First-principles data

LAK predicts that ZrTiNb (P-6m2) has an average DOS within approximately ±0.4 eV of the Fermi level of 1.208 states/eV per atom. revTPSS gives a (11-20)-oriented Al4P2AsSb surface (R3m) (thickness t = 4.1 Å) a calculated bandgap energy of 2.07 eV.